First-principles data

GGA-PBEsol run on vanadium monoarsenide (VAs) [P6₃/mmc] finished: incompressibility = 159 GPa